DFT results

crystal & symmetry & case & theory & result & experimental value \\
\hline
SSbU & No. 129 & - & DFT-PBEsol & lattice parameter along the a axis 3.998 Å; c 8.213 Å & a = 3.937, c = 8.53 Å (ZrSiS type) \\
Pt$_2$PdAl intermetallic & No. 127 & Ir$_{Pt}$, substituted fraction x = 1/16 & DFT-PBEsol & lattice parameter along the a axis 5.302 Å; c 4.140 Å; ⟨d$_{NN}$⟩ (dopant site, 13-fold coordination) 2.783 Å; ΔV$_{atom}$/V$_{atom}$ -0.170 % & - \\
W3MoSe6Te2 & Pmm2 & I substituting for Te, 1 in 4 & r2SCAN+D3(BJ) & lattice parameter along the a axis 3.353 Å; length of lattice vector b 13.36 Å; c 5.822 Å; ⟨d$_{NN}$⟩ (dopant site, 3-fold coordination) 2.750 Å; ΔV$_{atom}$/V$_{atom}$ -0.382 % & - \\
SrScAs (strontium scandium arsenide) & No. 139 & - & DFT-r2SCAN & lattice parameter along the a axis 4.425 Å; c 16.06 Å; ρ$_{calc}$ 4.383 g/cc; average distance from each atom to its closest neighbor 3.030 Å; minimum distance between any two atoms 2.917 Å & - \\
Zn4SSe3 & I-42m & Br substituting for Se (site 2 of 2), 1 in 12 & DFT-r2SCAN & lattice parameter along the a axis 5.647 Å; c 11.24 Å; ⟨d$_{NN}$⟩ (dopant site, 4-fold coordination) 2.677 Å; ΔV$_{atom}$/V$_{atom}$ 2.301 % & - \\
S$_2$SeTeZn$_4$ & No. 6 & biaxial ε$_∥$ = -2.4% in (001) ∥ {10-10}_hex of the parent lattice & DFT-PBEsol & lattice parameter along the a axis 6.349 Å; length of lattice vector b 3.866 Å; c 6.992 Å & - \\
RbScTe$_2$ (rubidium scandium telluride) & No. 166 & Sb$_{Te}$, substituted fraction x = 1/14 & DFT-r2SCAN & lattice parameter along the a axis 4.301 Å; c 25.59 Å; ΔV$_{atom}$/V$_{atom}$ -0.423 % & - \\
SrCaZnN$_2$ (strontium calcium zinc nitride) & No. 107 & - & DFT-HSE06 & lattice parameter along the a axis 3.728 Å; c 12.70 Å; ρ$_{calc}$ 4.160 g/cc; average distance from each atom to its closest neighbor 2.079 Å; mean Sr–neighbor distance (5 nearest neighbors) 2.614 Å & - \\